* CdPdBa (space group P4/nmm): PBEsol calculated band gap 0.00 eV
* LiHf3N4 (space group Pm-3m): r2SCAN energy of formation -1.78 eV per atom
* PdY2 (space group Pnma), (001) facet: r2SCAN work function 2.76 eV
* Ni3V2O8 (space group Cmce): r2SCAN+U density 4.85 g/cm³, energy above competing phases -24 meV/atom [expt.: density 4.86 g/cm³ (powder, X-ray density, X-ray and neutron diffraction)]
* In3Nb6C4 (space group P-6m2), (0001) facet: the study of adsorption in HSE06+D4 (starting from r2SCAN's structures) adsorption energy of CO by HSE06+D4 -0.10 eV
* V5Ta5Rb6O28 (space group Pm): r2SCAN bulk modulus 102 GPa
* cadmium aluminum oxide (space group Pnma): r2SCAN (remark: without LO-TO splitting) top optical phonon 769 cm⁻¹
* TiGeO4 (space group Cmmm): HSE06 calculated least direct gap 2.91 eV, calculated band gap with spin-orbit coupling 2.91 eV
* Ag2Y5Sb2 (space group Cmce), neutral Vac_Sb center, Sb-rich limit: r2SCAN+rVV10 defect formation energy 3.81 eV
* NiBeF6 (space group P2_1/c): HSE06 calculated band gap 3.45 eV
* SrGe2B2O8 (space group Pnma): r2SCAN net moment 0.00 μB per atom
* InIrRuHf (space group P6_3mc), (10-12) facet: r2SCAN surface energy 1.58 J/m²
* KNa3Be4Sb4 (space group P-3m1): r2SCAN volume 24.1 Å³ per atom
* LaK2Sb3O10 (space group P23): HSE06 calculated least direct gap 2.57 eV
* alpha-OsP4 (space group P21/c): r2SCAN net moment 0.00 μB per atom
* Y3NbO7 (space group C2221), (011) surface: r2SCAN ionization potential 6.41 eV